natrite (Na2CO3): calculated and measured properties

Formation energy
- calculated, SevenNet-l3i5+D3(BJ) (machine-learned potential): -1.816 eV/atom
- calculated, GGA-PBEsol: -1.794 eV/atom
- calculated, MACE-MPA-0+D3(BJ) (machine-learned potential): -1.948 eV/atom
- calculated, PBE+D4: -1.764 eV/atom
- calculated, r²SCAN: -1.875 eV/atom
- calculated, HSE: -1.786 eV/atom
- calculated, PBE0: -1.794 eV/atom
- calculated, HSE06+D3: -1.868 eV/atom
- calculated, r2SCAN+rVV10: -1.909 eV/atom
- calculated, MACE-MPA-0 (machine-learned potential): -1.889 eV/atom
- calculated, PBE+D3: -1.856 eV/atom
- calculated, GGA-PBE: -1.76 eV/atom
- expt.: -1136 kJ/mol, or -1.962 eV/atom (formation enthalpy, 298 K)
- expt.: -1131 kJ/mol, or -1.954 eV/atom (formation enthalpy, 298 K)
- expt.: -1130.7 kJ/mol, or -1.9531 eV/atom (formation enthalpy, 298.15 K)
- expt.: -1129.2 kJ/mol, or -1.9506 eV/atom (formation enthalpy, monoclinic, 298 K)